DFT results

| compound | symmetry | system | observed | theory | computed largest eigenvalue gap in the neighborhood of the Fermi level [eV] | computed HOMO-LUMO energy gap ΔE$_{HL}$ [eV] |
|---|---|---|---|---|---|---|
| SiO$_2$ | P1 | neutral H in an interstitial position, simulation box of 24 atoms | undoped SiO2 (hexagonal, P3121): band gap = 8.9 eV (direct) | PBE | 4.668 | 4.668 |